According to DFT-PBEsol, H6OsSr2 (space group Fm-3m) (remark: doubtful) has a harmonic mean of the directional hole effective masses of 4.608 m0.